filled skutterudite BaOs4Sb12 by r²SCAN, from the Fermi surface => mean intraband plasma frequency 1.92 eV
thortveitite-type Cd2V2O7 by r²SCAN => G 30 GPa, Young modulus 81 GPa
Li5NCl2 in R-3m, No. 166 by the Bethe-Salpeter equation for an X-ray absorption spectrum (on r²SCAN's bands) => σ_abs at the first N K-edge XAS peak (BSE) 2.89 Mb
Rb3MnF7 in P4/mbm by HSE06 (remark: the magnetic order is undecided) => magnetization M 0.27 μB per atom
SbO(AsO4) in P212121, No. 19, temperature: 300 by Boltzmann equation in PET-MAD, on a structure that the potential relaxed and DFT didn't => off-diagonal fraction κOD/κL at 300 K (phonon Boltzmann transport, MLFF) 5.39 %, τ_4ph⁻¹/τ_tot⁻¹ for heat-carrying phonons at T = 300 K (machine-learned potential, Boltzmann equation) 10.2 %, MLIP-BTE mean free path Λ50 at 50% thermal conductivity accumulation at 300 K 45.3 nm, a-axis lattice thermal conductivity at 300 K (BTE, machine-learned potential) 8.75 W/m-K, BTE-calculated LTC along the b axis at 300 K using a machine-learning force field (MLFF) 4.18 W/m-K, κL along c at 300 K (MLIP-BTE) 5.24 W/m-K
Ba2Sn3O8 in P21/m by r²SCAN0 => calculated energy gap 4.68 eV
AgAlGeSe4 in I-4, No. 82 by derived from AMSET without the carriers' screening of phonons (r²SCAN's bands fitted to HSE06's, with spin-orbit coupling), and from the phonons' Boltzmann equation (r²SCAN) => peak p-type ZT at 600 K with the lattice thermal conductivity scaled from 300 K 0.68
Mg6NiRh5 in Immm by r²SCAN => volume 14.6 Å³/atom
spinel ZnIn2O4 by r²SCAN with independent particles and HSE06's gap, at long wavelengths => independent-particle birefringence Δn in the long-wavelength limit 0.000, static refractive index in the independent-particle approximation 1.96
(101) Sr3Sn5 surface in Cmcm, No. 63 by r²SCAN => WF 3.54 eV
Tm6MnSn2S14 in P3, No. 143 by r²SCAN => formation enthalpy -1.74 eV/atom
LuMnSi in Pnma, No. 62 by r²SCAN, from the optical spectrum => intraband plasma energy ħω_p 2.07 eV
ScFeAl in Cmcm by r²SCAN => B0 99 GPa
Ba2LuCuO4 in P4/mmm by HSE06, on the structure from r²SCAN, of the electrons alone, at long wavelengths => HSE06 birefringence 0.020, HSE06 refractive index 1.970
Zr4GaC2 in Cmcm by r²SCAN => volume 16.5 Å³/atom
4H-ZnS in P63mc, No. 186 by r²SCANh => static relative permittivity 8.2 [experiment: ZnS (sphalerite, F-43m): static permittivity 8.3 (mineral)]
ordered GaSb0.5P0.5 in R3m, No. 160 by r²SCAN => B0 65 GPa
(110) Cu2MgSiSeS3 surface in Pmn21, No. 31 by r²SCAN+rVV10 => specific surface energy 0.49 J m-2
GaAlAsP in R3m, No. 160 by Boltzmann equation in r²SCAN => wave-like tunneling fraction of the lattice thermal conductivity at 300 K from the Boltzmann transport equation with r2SCAN 0.13 %, κL anisotropy (max/min) at 300 K from the r²SCAN phonon BTE 1.14, κ_lat along the lowest-conductivity axis (T = 300 K, BTE, r²SCAN) 45.21 W/m-K, ⟨Γ/ω⟩ (phonon BTE, r2SCAN, 300 K) 0.47 %, mean κ_lat at T = 300 K obtained by solving the phonon Boltzmann equation with r2SCAN force constants 49.45 W/m-K
RbAgCd2 in R3m, No. 160 by phonons alone in r²SCAN, at 300 K => r2SCAN electron mean free path at 300 K, including any spin-orbit correction 10.1 nm, phonon-limited electrical resistivity at 300 K (r2SCAN, including any spin-orbit correction) 17.99 uOhm cm
(110) Sc5OsZn4 surface in P4/mmm, No. 123 by r²SCAN => WF 3.96 eV
Fe2O2(TeO3) in P21/c, No. 14 by r²SCAN+U => volume 12.6 Å³/atom
Cu, gap: HSE06, wavelength: 193, period: 100, width: 30, height: 150 by PBEsol, with independent particles => refractive index n of the film at 193 nm 1.11, extinction coefficient κ of the film at a wavelength of 193 nm 1.59
(311) lacunar spinel GaMo4Se8 surface by r²SCAN => specific surface energy 0.58 J m-2